Calculated properties

CoNi2Cl5Br [Cm] was studied in r2SCAN0, where its calculated energy gap equals 4.88 eV.

N_{i}^0 in Fe2Ni [I4/mmm] (27-atom cell, Ni-rich) was studied in GGA-PBE, where its formation enthalpy equals -0.09 eV.

I_{S} (next to 1 Pt and 2 Zr) in a sheet of ZrPtS2Se2 (12.5% I) was studied in GGA-PBEsol, where its total magnetic moment per cell equals 0.999 μ_B and its maximum spin magnetic moment on a single atom equals 0.367 μ_B.

Within r²SCAN, Vac_{Si}^0 (next to 3 Hf and 3 Ti) in HfNb2TiSi4 [R3m] (32-atom cell, from the pure elements) is found to have a formation enthalpy of 1.92 eV.

Within GGA-PBEsol, Li3GaAl2O6 [C2/m] is found to have a ΔE_f of -2.57 eV per atom.

the (11-20) GaAlNAs surface [P3m1] (9.0 Å film) was studied in GGA-PBE, where its VBM depth below vacuum equals 4.77 eV.

Vac_{Bi}^0 in BiTaN2S [P-6m2] (30-atom cell) was studied in r²SCAN, where its average DOS within approximately ±0.4 eV of the Fermi level equals 0.295 states/eV per atom.

the (100) MnCoB2 surface [Pmn21] (6.0 Å film) was studied in SevenNet-0 (machine-learned potential), where its specific surface energy equals 2.60 J/m².

Within PBE+D3(BJ), Ru2ClBr5 [Amm2] is found to have an average DOS within approximately ±0.4 eV of the Fermi level of 0.601 states/eV per atom.

the (001) LaTiGe2 surface [Cmcm] (8.3 Å film) was studied in r²SCAN (remark: doubtful: it includes the strain energy of another functional's geometry), where its specific surface energy equals 1.38 J/m².

the (10-10) B4 MgS surface (3.5 Å film) was studied in LDA, where its VBM depth below vacuum equals 6.60 eV.

Vac_{S}^0 in Tl3NbS2Se2 [Fmm2] (32-atom cell, from the pure elements) was studied in GGA-PBEsol (remark: doubtful: it includes the strain energy of another functional's geometry), where its formation enthalpy equals 4.05 eV.

the (100) MgCoO2 surface [Pmn21] (8.2 Å film) was studied in PET-OMat-S (machine-learned potential) (remark: not the ground state), where its specific surface energy equals 1.12 J/m².

Zn4TeSSe2 [Pm] was studied in MACE-MPA-0 (machine-learned potential), where its Debye temperature from elastic wave velocities equals 246.0 K.

Vac_{Se}^0 (site 3 of 3) in Cu2GeSe3 [Cc] (36-atom cell, from the pure elements) was studied in RPBE (remark: doubtful: it includes the strain energy of another functional's geometry), where its formation enthalpy equals 1.20 eV.

Vac_{O}^0 (4-fold site) in SnSiO4 [Cmmm] (24-atom cell) was studied in WC, where its calculated maximum bandgap in the neighbourhood of the Fermi energy equals 2.228 eV and its calculated HOMO-LUMO energy gap ΔE_HL equals 2.228 eV.